At the MACE-MPA-0+D3(BJ) (machine-learned potential) level, rhombohedral InLu2SbO6 (R3) shows a VRH shear modulus G of 35.43 GPa, a Young's modulus (Voigt–Reuss–Hill average) of 96.68 GPa, a highest zone-center phonon frequency of the computed cell of 610.2 cm^-1, a Poisson's ratio from the Hill-averaged bulk and shear moduli of 0.364, a polycrystalline longitudinal elastic wave velocity vl of 4.472 km s⁻¹ and an aggregate shear-wave velocity VS of 2.065 km s⁻¹.